Computed values

- m-HfO2, (S_O–Zr_Hf) defect complex, charge +1, spin 1/2, on the O site with 3 Hf at a mean 2.08 Å, about C1 symmetry, nucleus: Hf with 6 O at 2.06 to 2.18 Å and 1 S at 2.44 Å, 2.44 Å from the atom with the most spin: HSE06 (remark: this charge is never the stable one; the isotropic part lacks core polarization) ¹⁷⁷Hf A-tensor eigenvalue of smallest magnitude -12.8 MHz, principal component of A(¹⁷⁷Hf) with the second-largest magnitude -13.3 MHz, hafnium-177 hyperfine interaction tensor eigenvalue farthest from zero -15.2 MHz